γ-InSe in space group R3m with Cl on 2% of its Se sites, N(Cl) = 3.4×10²⁰ cm⁻³, bulk layered crystal, periodic array of neutral dopants, site beside 3 In (in its layer's upper half, along z), at the undoped r2SCAN+rVV10 lattice, no spin-orbit coupling; TASK on r²SCAN+rVV10 geometries (remark: the same calculation in HSE06 missed its lab check); optical effective mass along c (undoped host with as many electrons in rigid bands): 0.358 m_e; optical effective mass perpendicular to c (undoped host with as many electrons in rigid bands): 0.364 m_e
2H-MoTe2 (P63/mmc) with a substitutional Sb_Te density of 2.6×10²⁰ cm⁻³ (1% of the Te sublattice), bulk layered crystal, periodic array of neutral dopants, at the undoped r2SCAN+rVV10 lattice, no spin-orbit coupling; r²SCAN on r²SCAN+rVV10 geometries (remark: the same calculation in HSE06 missed its lab check); optical effective mass along c (undoped host with as many holes in rigid bands): 1.85 m_e; optical effective mass perpendicular to c (undoped host with as many holes in rigid bands): 1.14 m_e
γ-InSe in space group R3m with P on 3.12% of its Se sites, N(P) = 5.3×10²⁰ cm⁻³, bulk layered crystal, periodic array of neutral dopants, site beside 3 In (in its layer's lower half, along z), at the undoped r2SCAN+rVV10 lattice, site symmetry 3m, no spin-orbit coupling; TASK on r²SCAN+rVV10 geometries (remark: the same calculation in HSE06 missed its lab check; another form is close in energy, and other methods may prefer it); optical effective mass along c (undoped host with as many holes in rigid bands): 0.273 m_e; optical effective mass perpendicular to c (undoped host with as many holes in rigid bands): 1.32 m_e
Zn2SnO4 (P4122) with In on 6.25% of the Zn sites (1.5×10²¹ cm⁻³), periodic array of neutral dopants, site beside 6 O, at the undoped r2SCAN lattice, site symmetry 2, no spin-orbit coupling; HSE06 on r²SCAN geometries (remark: this method missed its lab check; another form is close in energy, and other methods may prefer it); optical effective mass along c (undoped host with as many electrons in rigid bands): 0.449 m_e; optical effective mass perpendicular to c (undoped host with as many electrons in rigid bands): 0.457 m_e